Computed values

When a Fe atom occupying a Mo lattice site (Fe(Mo)) in tetragonal La₂MoO₅ (lanthanum molybdenum oxide) (I4/m) (substitution level 1/4) is calculated with GGA-PBEsol, the density of states N(E) averaged over approximately EF ± 0.4 eV is 0.173 states/eV per atom, the degree of spin polarisation around EF is -5.69 %, the total spin magnetic moment of the cell is 1.936 Bohr magnetons and the largest on-site spin moment is 1.126 Bohr magnetons.
We ran HISS on LaRh2PtB (P2/m) and found that its density of states N(E) averaged over approximately EF ± 0.4 eV is 0.139 states/eV per atom.
We ran GGA-PBEsol on cubic intermetallic LiMn₃Pt₄Sn₄ (P-43m) and found that its formation energy from the elements is -0.3 eV atom⁻¹.
When orthorhombic intermetallic Ta₅Rh (010) (Cmmm) (6.8 Å thin film) is calculated with PET-MAD-S 1.6 (machine-learned potential), the surface energy σ is 2.9 J/m2.
We ran PET-OMat-S (machine-learned potential) on neutral antisite In on the As sublattice (In(As)) (next to 3 Ga and 1 In) in monoclinic Ga₃InN₂As₂ (Pm) (32-atom cell, μi = μi(pure element)) and found that its formation energy is 1.9 eV.
When a neutral Al vacancy (V(Al)) (5-fold site) in hexagonal Al₂O₃ (aluminum oxide) (P6₃/mmc) (supercell size: 40 atoms) is calculated with HSE, the computed max. energy gap near EF is 4.315 eV, the computed occupied-unoccupied gap is 0.000 eV, the total spin magnetic moment of the cell is 3 Bohr magnetons and the largest on-site spin moment is 0.459 Bohr magnetons. In the lab, undoped Al2O3 (phase not stated) shows a band gap of 8.9 eV.
We ran AM05 on a Sn atom occupying a Sb lattice site (Sn(Sb)) in rhombohedral SrBaSbI (R3m) (substitution level 1/7) and found that its total spin magnetic moment of the cell is 1 Bohr magnetons and its largest on-site spin moment is 0.371 Bohr magnetons.
When a (100) slab of orthorhombic LiVF₄ (lithium vanadium fluoride) (Cmmm) (9.6 Å thin film) is calculated with LDA (remark: doubtful: it includes the strain energy of another functional's geometry), the surface energy σ is 1.9 J/m2.
When Hf2TaSi2 (P4/mbm) is calculated with PET-OMat-S (machine-learned potential), the elastic constant C44 is 122.8 GPa, the Poisson's ratio (Voigt–Reuss–Hill average) is 0.238, the polycrystalline longitudinal sound velocity is 5.184 km s⁻¹, the isotropic aggregate VS is 3.040 km s⁻¹ and the Debye temperature ΘD from the average sound velocity is 388.1 K.
We ran r2SCAN+rVV10 on the (001) surface of NiBiSe (P213) (9.2 Å film) and found that its surface energy σ is 0.7 J/m2.
When a neutral Ge vacancy (V(Ge)) in a sheet of Ge₆SnSe₈ (supercell size: 30 atoms) is calculated with LDA, the IP is 5.4 eV.
We ran HSE12 on tetragonal intermetallic Sr₂Ca (I4/mmm) (remark: doubtful) and found that its mean Fermi speed is 4.622 10⁵ m/s.
We ran HSE on a (010) slab of orthorhombic Ti₃Pt₂NiGe₃ (titanium platinum nickel germanide) (Imm2) (12.3 Å thin film) and found that its electron affinity χ is 4.1 eV.
We ran HSE on Cd substituting for Sn in RuCuSn4 (Fmmm) (1 in 16) and found that its density of states N(E) averaged over approximately EF ± 0.4 eV is 0.329 states/eV per atom.
We ran GGA-PBEsol on orthorhombic intermetallic Ta₃V₂Ni (Cmmm) and found that its atomic volume is 15 Å³ per atom.
When Ti4InC2P (P-6m2) is calculated with r²SCAN, the a-axis length is 3.159 Å, the cell length c is 12.80 Å, the crystal density is 5.421 g cm⁻³, the average nearest-neighbor distance is 2.296 Å and the shortest interatomic distance is 2.120 Å.
When Cu substituting for Te (site 3 of 3) in alpha-As2Te3 (C2/m) (1 in 18) is calculated with r2SCAN+rVV10, the a-axis length is 14.46 Å, the lattice parameter b is 4.024 Å, the cell length c is 10.03 Å, the avg. dopant–NN distance (3 neighbors) is 2.445 Å and the volume change per atom is -0.859 %.
When a neutral Ta vacancy (Vac(Ta)) in monoclinic Ta₂VO₆ (tantalum vanadium oxide) (C2/m) (supercell size: 36 atoms) is calculated with r²SCAN, the total spin magnetic moment of the cell is 7 Bohr magnetons and the largest on-site spin moment is 1.601 Bohr magnetons.
We ran HLE17 on a film with its surfaces parallel to the (001) planes of ScAlN₂ (scandium aluminum nitride) (~8 Å thick ({100} of the parent cubic lattice), outermost Sc replaced by Ga) and found that its electron affinity χ is 4.9 eV.
We ran r²SCAN on a neutral F interstitial (Fᵢ) in monoclinic KH₃Cu₂P₂O₈F₂ (C2/m) (supercell size: 36 atoms) and found that its total spin magnetic moment of the cell is 5 Bohr magnetons and its largest on-site spin moment is 0.924 Bohr magnetons.
We ran WC on orthorhombic Hf₂Zr₄Sn₂Ge (hafnium zirconium tin germanide) (Amm2) and found that its density of states N(E) averaged over approximately EF ± 0.4 eV is 0.586 states/eV per atom.
We ran r²SCAN on a neutral Mo vacancy (V(Mo)) (15-fold site) in hexagonal intermetallic Mo₄Cr₃ (P6/mmm) (supercell size: 28 atoms) and found that its mean outward relaxation of the nearest neighbours around the defect is -0.036 Å and its largest displacement of a host atom is 0.149 Å.
We ran MS-PBEl on rhombohedral ZrAg₃KSeS₃ (R3m) and found that its atomic volume is 28 Å³ per atom.
We ran rev-vdW-DF2 on monoclinic Ga₄In₂TeS₃Se₂ (Cm) and found that its effective mass of electrons is 0.21 m_e.
When a neutral Rh vacancy (V(Rh)) in cubic intermetallic Sc₂RhZn (Fm-3m) (supercell size: 32 atoms) is calculated with r²SCAN, the mean outward relaxation of the nearest neighbours around the defect is -0.012 Å and the largest displacement of a host atom is 0.036 Å.
When a Mg atom occupying an Au lattice site (Mg(Au)) in tetragonal Cu₂AuSbS₄ (I-42m) (substitution level 1/4) is calculated with r²SCAN, the a-axis length is 5.534 Å, the cell length c is 10.87 Å, the avg. dopant–NN distance (4 neighbors) is 2.458 Å and the volume change per atom is 0.834 %.
When cubic NaAg₃ZrSe₄ (sodium silver zirconium selenide) (P-43m) is calculated with BLYP, the formation energy from the elements is -0.8 eV atom⁻¹.
We ran HSE on a neutral Sb vacancy (V(Sb)) (site 1 of 3) in trigonal Al₅InP₃Sb₃ (P3m1) (48-atom cell, μi = μi(pure element)) (remark: doubtful: it includes the strain energy of another functional's geometry) and found that its formation energy is 1.3 eV.
We ran WC on trigonal intermetallic Ba₃Sr₂In₄ (P-3m1) (remark: doubtful: it includes the strain energy of another functional's geometry) and found that its formation energy from the elements is -0.5 eV atom⁻¹.
When a Ba atom occupying a Sr lattice site (Ba(Sr)) in rhombohedral intermetallic SrPdZnGa (R3m) (substitution level 1/8) is calculated with HSE, the energy of substitution is 0.1 eV.
We ran MACE-MPA-0+D3(BJ) (machine-learned potential) on Ba3SrPBr5 (Imm2) and found that its atomic volume is 37 Å³ per atom.
We ran HSE on monoclinic intermetallic Ni₂Cu (100) (C2/c) (9.5 Å thin film) (remark: doubtful) and found that its work function φ is 4.1 eV.